Calculated properties

inward hopping of S at the Al termination of Al3Ta(110), 1.4 S atoms/nm², from its most stable site on the surface to that 2.15 to 5 Å deep; r2SCAN+rVV10 + harmonic transition-state theory on rescaled rev-vdW-DF2 geometries and vibrations (remark: not checked against measurements; the saddle leads to a state with a displaced host atom); lg(k/s⁻¹) at 200 °C -59.2; lg(k/s⁻¹) at 300 °C -46.6; lg(k/s⁻¹) at 400 °C -37.8
O out-diffusion at the Al/Ru-terminated RuAl(110) surface, 1.3 O atoms/nm², from its most stable site up to 2.15 Å deep to that on the surface; r2SCAN+rVV10 + harmonic transition-state theory on rescaled rev-vdW-DF2 geometries and vibrations (remark: not checked against measurements; the slab may have a lower magnetic state; almost no barrier, so only a formal rate); lg(k/s⁻¹) at 200 °C 12.6; lg(k/s⁻¹) at 300 °C 12.6; lg(k/s⁻¹) at 400 °C 12.7
outward migration of P at the Si-terminated (111) face of C54-phase TiSi2, axes a < b < c, 1.5 P atoms/nm², from its most stable site up to 2.15 Å deep to that on the surface; rev-vdW-DF2 + harmonic transition-state theory (remark: not checked against measurements; the clean surface is partly reconstructed; a host atom moved far off its site; metastable, as a structure with a displaced host atom lies over 1 eV lower; the saddle leads to a state with a displaced host atom); lg(k/s⁻¹) at 200 °C 5.1; lg(k/s⁻¹) at 300 °C 6.4; lg(k/s⁻¹) at 400 °C 7.4
glassy Nb2O5, reaction Nb-O + NH3 → Nb-NH2 + H-O of one molecule with one Nb-O bond, at one 1.84 Å bond picked for a low transition state, with the attacked Nb bonded to 5 O, and the leaving O to 2 Nb at an angle of 132° to the bond; transition-state theory on r2SCAN+rVV10 (remark: not checked against measurements; a learned potential made the glass; other bonds change too; the search is unsure in glasses with a metal; no tunnelling or back reaction); common logarithm of the rate constant in s⁻¹ at T = 400 °C, given a molecule neighboring the bond 4.7; log10 of the reaction rate per bond in s⁻¹ at 400 °C, in equilibrium with the gas at 1 bar 4.7; common logarithm of the rate constant in s⁻¹ at T = 900 °C, given a molecule neighboring the bond 8.1; log10 of the reaction rate per bond in s⁻¹ at 900 °C, in equilibrium with the gas at 1 bar 6.0
amorphous SiO2 with one OH group to six Si (modelled as Si36O75H6), reaction Si-O + CH3OH → Si-OCH3 + H-O of one molecule with one Si-O bond, at one 1.61 Å bond picked as typical, with the attacked Si bonded to 4 O, and the leaving O to 2 Si at an angle of 156° to the bond; transition-state theory on r2SCAN+rVV10 (remark: not checked against measurements; the glass is a bond-switching model; may be several orders of magnitude too high; no tunnelling or back reaction); common logarithm of the rate constant in s⁻¹ at T = 25 °C, given a molecule neighboring the bond -19.6; log10 of the reaction rate per bond in s⁻¹ at 25 °C, in equilibrium with the gas at 1 bar -21.1
inward hopping of F at the Al termination of NiAl(100), 1.5 F atoms/nm², from its most stable site up to 2.15 Å deep to that 2.15 to 4.3 Å deep; RPBE + harmonic transition-state theory on rescaled rev-vdW-DF2 geometries and vibrations (remark: not checked against measurements); lg(k/s⁻¹) at 200 °C 1.8; lg(k/s⁻¹) at 300 °C 3.6; lg(k/s⁻¹) at 400 °C 5.0
inward F diffusion step at the Ti5Si3(0001) surface terminated by Si and Ti, 2.1 F atoms/nm², from its most stable site on the surface to that up to 2.15 Å deep; rev-vdW-DF2 + harmonic transition-state theory (remark: not checked against measurements; not fully relaxed); lg(k/s⁻¹) at 200 °C -8.0; lg(k/s⁻¹) at 300 °C -4.4; lg(k/s⁻¹) at 400 °C -1.8
P-doped silica glass (PSG, atomic P/Si = 1/8, Si32P4O74 supercell), reaction P-O + HBr → P-Br + H-O of one molecule with one P-O bond, at one 1.55 Å bond picked as typical, with the attacked P bonded to 4 O, and the leaving O to 1 P and 1 Si at an angle of 152° to the bond; transition-state theory on r2SCAN+rVV10 (remark: not checked against measurements; the glass is a bond-switching model; may be several orders of magnitude too high; rough, as the saddle's unstable mode wasn't resolved; no tunnelling or back reaction); common logarithm of the rate constant in s⁻¹ at T = 25 °C, given a molecule neighboring the bond -29.6; log10 of the reaction rate per bond in s⁻¹ at 25 °C, in equilibrium with the gas at 1 bar -36.3
boron outdiffusion at the copper (110) surface, 1.8 B atoms/nm², from its most stable site up to 2.15 Å deep to that on the surface; r2SCAN+rVV10 + harmonic transition-state theory on rescaled rev-vdW-DF2 geometries and vibrations (remark: not checked against measurements; a host atom moved far off its site; the saddle leads to a state with a displaced host atom); lg(k/s⁻¹) at 200 °C 10.6; lg(k/s⁻¹) at 300 °C 11.0; lg(k/s⁻¹) at 400 °C 11.3
glassy As2Se3, reaction As-As + HF → As-F + H-As of one molecule with one As-As bond, at one 2.57 Å bond picked for a low product, with the attacked As bonded to 2 Se and 1 As, and the leaving As to 2 Se and 1 As at angles of 97° and 98° to the bond; transition-state theory on r2SCAN+rVV10 (remark: not checked against measurements; a learned potential made the glass; other bonds change too; may be several orders of magnitude too high; a higher saddle may lie on the way; no tunnelling or back reaction); common logarithm of the rate constant in s⁻¹ at T = 25 °C, given a molecule neighboring the bond -16.4; log10 of the reaction rate per bond in s⁻¹ at 25 °C, in equilibrium with the gas at 1 bar -18.0
amorphous SrTiO3, reaction Ti-O + H2 → Ti-H + H-O of one molecule with one Ti-O bond, at one 1.84 Å bond picked for a low product, with the attacked Ti bonded to 5 O, and the leaving O to 1 Ti and 4 Sr at angles of 89°, 95°, 105° and 159° to the bond; transition-state theory on r2SCAN+rVV10 (remark: not checked against measurements; a learned potential made the glass; other bonds change too; may be several orders of magnitude too high; the search is unsure in glasses with a metal; reducing the cations instead may be far more favourable; includes the molecule's move from another atom, where it may react more easily; the attacked bond doesn't fully break; no tunnelling or back reaction); common logarithm of the rate constant in s⁻¹ at T = 25 °C, given a molecule neighboring the bond -1.8
glassy GeS2, reaction Ge-S + HBr → Ge-Br + H-S of one molecule with one Ge-S bond, at one 2.21 Å bond picked for a low transition state, with the attacked Ge bonded to 4 S, and the leaving S to 2 Ge at an angle of 99° to the bond; transition-state theory on r2SCAN+rVV10 (remark: not checked against measurements; a learned potential made the glass; may be several orders of magnitude too high; the attacked bond doesn't fully break; no tunnelling or back reaction); common logarithm of the rate constant in s⁻¹ at T = 25 °C, given a molecule neighboring the bond 4.7; log10 of the reaction rate per bond in s⁻¹ at 25 °C, in equilibrium with the gas at 1 bar 4.5